formula & symmetry & method & linear birefringence & refractive index n & expt. \\
\hline
orthorhombic O$_{6}$SnTi$_{2}$ & Pnnm & r2SCANh, of the electrons alone, at long wavelengths & 0.217 & 2.310 & - \\
orthorhombic GaMg$_{2}$N$_{4}$Sb & Pmn2$_{1}$ & r2SCAN, of the electrons alone, at long wavelengths & 0.136 & 2.268 & - \\
orthorhombic lead aluminate & Ama2 & HSE06, of the electrons alone, at long wavelengths & 0.041 & 1.820 & PbAl2O4 (phase not stated): refractive index 1.85 (at 589 nm, least principal value) \\
triclinic Mn$_{3}$Na$_{4}$O$_{10}$Sb$_{2}$ & P$\bar{1}$ & HSE06, on the structure from r2SCAN+U, of the electrons alone, at long wavelengths & 0.087 & 1.840 & - \\
Sm3AlO6 & Cmc21 & r2SCAN, of the electrons alone, at long wavelengths & 0.019 & 1.954 & - \\
LiBi3O6 & P21/c & r2SCANh, of the electrons alone, at long wavelengths & 0.043 & 2.334 & - \\
rhombohedral BeS$_{4}$Zn$_{3}$ & R3m & B3LYP, of the electrons alone, at long wavelengths & 0.013 & 2.253 & - \\
monoclinic O$_{11}$Te$_{4}$Y$_{2}$ & C2/c & PBE0, of the electrons alone, at long wavelengths & 0.268 & 2.017 & - \\